| Formula | System | Theory | Remark | Result |
|---|---|---|---|---|
| CoCp2 adsorbed on Si0.5Ge0.5(100)-(2×1), with one H on each dimer atom | coverage 0.82 per nm², intact | r²SCAN+rVV10 | the gap nearly closes, so it's sensitive to the cell and method; one random arrangement of the alloy | net Bader charge of the adsorbate 0.05 e; ΔE_vac on adsorption -0.39 eV; adsorbate spin magnetic moment from Hirshfeld partitioning (absolute value) 0.92 μ_B |
| AlN(101̄0) with OH and H coadsorbed one per site on all first-layer Al and N atoms respectively | band of the bend of OH bonded to Al (mixed with the Al-O stretch of OH bonded to Al; 6 modes per cell), 0.9 nm² cell | rev-vdW-DF2 | not checked against measurements | integrated IR absorption intensity per cell, polarised along the surface normal 120 km/mol |